{"compound": "Cl replacing Cu at the Σ5 [001](210) symmetrical tilt boundary of fcc Cu", "system": "coverage of 1 Cl per 0.14 nm² of grain boundary, strained in tension perpendicular to the boundary at 0 K without Poisson contraction, 30-site bicrystal supercell with a smallest lateral dimension of 3.6 Å and boundaries separated by 12 Å", "method": "PBEsol", "remark": "not checked against measurements; a rearranged structure's, as it gave way in part first, so it may depend much on the loading steps; usually a few % past an instability", "ideal tensile strength (the highest normal stress) [GPa]": 15.0}
{"compound": "a perfect crystal of hcp Ru", "system": "pulled normal to (11-21) at 0 K with the lateral lattice held and no shear, in its smallest cell, which allows no slip", "method": "RPBE", "remark": "not checked against measurements", "ideal tensile strength (the highest normal stress) [GPa]": 41.6}